tetragonal YMnNiC$_{2}$ (I$\bar{4}$m2, No. 119) by DFT-r2SCAN => absorption of a small sphere in water (400 to 700 nm) 19 μm²/μm³, absorption of a small sphere in water (700 to 1350 nm) 6.3 μm²/μm³
tetragonal MgHfZr$_{6}$ (P4/mmm, No. 123) by DFT-r2SCAN => absorption of a small sphere in water (400 to 700 nm) 16 μm²/μm³, absorption of a small sphere in water (700 to 1350 nm) 4.0 μm²/μm³
hexagonal Sc$_{2}$CAs (P6$_{3}$/mmc, No. 194) by DFT-r2SCAN => absorption of a small sphere in water (400 to 700 nm) 23 μm²/μm³, absorption of a small sphere in water (700 to 1350 nm) 6.6 μm²/μm³
Hf2TaRu5B2 (P4/mbm) by DFT-r2SCAN => absorption of a small sphere in water (400 to 700 nm) 6.4 μm²/μm³, absorption of a small sphere in water (700 to 1350 nm) 2.2 μm²/μm³
tetragonal LaSc$_{2}$Al$_{3}$ (P4/mmm, No. 123) by DFT-r2SCAN => absorption of a small sphere in water (400 to 700 nm) 14 μm²/μm³, absorption of a small sphere in water (700 to 1350 nm) 3.6 μm²/μm³
MnFeIrAl (F-43m) by DFT-r2SCAN => absorption of a small sphere in water (400 to 700 nm) 11 μm²/μm³, absorption of a small sphere in water (700 to 1350 nm) 5.3 μm²/μm³
Ca4Rh (Pm-3m) by DFT-r2SCAN => absorption of a small sphere in water (400 to 700 nm) 39 μm²/μm³, absorption of a small sphere in water (700 to 1350 nm) 8.1 μm²/μm³
YZrAs2 (R-3m) by DFT-r2SCAN => absorption of a small sphere in water (400 to 700 nm) 13 μm²/μm³, absorption of a small sphere in water (700 to 1350 nm) 12 μm²/μm³
tetragonal Pd$_{6}$AgAl (P4/mmm, No. 123) by DFT-r2SCAN => absorption of a small sphere in water (400 to 700 nm) 20 μm²/μm³, absorption of a small sphere in water (700 to 1350 nm) 4.7 μm²/μm³
tetragonal FeCoAl$_{2}$ (P4/mmm, No. 123) by DFT-r2SCAN => absorption of a small sphere in water (400 to 700 nm) 17 μm²/μm³, absorption of a small sphere in water (700 to 1350 nm) 4.0 μm²/μm³
tetragonal Ba$_{2}$Mg$_{3}$AlGe$_{4}$ (P$\bar{4}$m2, No. 115) by DFT-r2SCAN => absorption of a small sphere in water (400 to 700 nm) 10 μm²/μm³, absorption of a small sphere in water (700 to 1350 nm) 8.2 μm²/μm³
rhombohedral CaMg$_{2}$Cu$_{9}$ (R$\bar{3}$m, No. 166) by DFT-r2SCAN => absorption of a small sphere in water (400 to 700 nm) 23 μm²/μm³, absorption of a small sphere in water (700 to 1350 nm) 1.8 μm²/μm³
Y2W2C3 (C2/m) by DFT-r2SCAN => absorption of a small sphere in water (400 to 700 nm) 15 μm²/μm³, absorption of a small sphere in water (700 to 1350 nm) 6.5 μm²/μm³
tetragonal Y$_{3}$Ru$_{2}$Tl (P4/mmm, No. 123) by DFT-r2SCAN => absorption of a small sphere in water (400 to 700 nm) 18 μm²/μm³, absorption of a small sphere in water (700 to 1350 nm) 6.3 μm²/μm³
tetragonal La$_{2}$MgGe$_{2}$ (P4/mbm, No. 127) by DFT-r2SCAN => absorption of a small sphere in water (400 to 700 nm) 12 μm²/μm³, absorption of a small sphere in water (700 to 1350 nm) 3.6 μm²/μm³
Mg2Pt5ZnB2 (P4/mbm) by DFT-r2SCAN => absorption of a small sphere in water (400 to 700 nm) 16 μm²/μm³, absorption of a small sphere in water (700 to 1350 nm) 5.4 μm²/μm³
rhombohedral Y$_{4}$Ru$_{2}$Zn (R$\bar{3}$m, No. 166) by DFT-r2SCAN => absorption of a small sphere in water (400 to 700 nm) 18 μm²/μm³, absorption of a small sphere in water (700 to 1350 nm) 5.7 μm²/μm³
cubic NbO (Pm$\bar{3}$m, No. 221) by DFT-r2SCAN => absorption of a small sphere in water (400 to 700 nm) 18 μm²/μm³, absorption of a small sphere in water (700 to 1350 nm) 6.8 μm²/μm³
orthorhombic Fe$_{3}$Co$_{2}$Ni$_{3}$ (Immm, No. 71) by DFT-r2SCAN => absorption of a small sphere in water (400 to 700 nm) 13 μm²/μm³, absorption of a small sphere in water (700 to 1350 nm) 4.7 μm²/μm³
Ti2Pd9Te (P4/mmm) by DFT-r2SCAN => absorption of a small sphere in water (400 to 700 nm) 9.7 μm²/μm³, absorption of a small sphere in water (700 to 1350 nm) 2.8 μm²/μm³
tetragonal Y$_{2}$AgIn$_{8}$ (P4/mmm, No. 123) by DFT-r2SCAN => absorption of a small sphere in water (400 to 700 nm) 12 μm²/μm³, absorption of a small sphere in water (700 to 1350 nm) 3.4 μm²/μm³
tetragonal NbPd$_{3}$Al$_{2}$ (P4/mmm, No. 123) by DFT-r2SCAN => absorption of a small sphere in water (400 to 700 nm) 23 μm²/μm³, absorption of a small sphere in water (700 to 1350 nm) 5.3 μm²/μm³
tetragonal Ca$_{2}$CuIn$_{6}$Sn$_{2}$ (P4/mmm, No. 123) by DFT-r2SCAN => absorption of a small sphere in water (400 to 700 nm) 10 μm²/μm³, absorption of a small sphere in water (700 to 1350 nm) 2.7 μm²/μm³
Ca2Ag5Al5 (Pmmm) by DFT-r2SCAN => absorption of a small sphere in water (400 to 700 nm) 17 μm²/μm³, absorption of a small sphere in water (700 to 1350 nm) 6.9 μm²/μm³